Calculated properties

r²SCAN predicts that the La$_{2}$Ag$_{2}$O$_{5}$(100) surface (No. 12) (6.1 Å film) has a surface energy of 0.69 J/m2.
HSE12s gives the V$_{2}$Mo$_{13}$(110) surface (No. 2) (8.3 Å film) a calculated band gap of 0.00 eV.
rVV10 predicts that Cd1 S1 Se1 Te1 Zn2 (Cm, #8) has a hole mass (harmonic mean over directions) of 0.174 m_e.
SevenNet-0 (machine-learned potential) predicts that MgBeSn$_{2}$P$_{4}$ (No. 82) has a bulk modulus of 62 GPa.